RPBE predicts that C on Ge's site in diamond-cubic Ge in Fd-3m (at the measured lattice, charge 0, Td symmetry) has a mean distance from C to 4 Ge neighbours (for the defect's C, 64-site cell, one k-point) of 2.104 Å.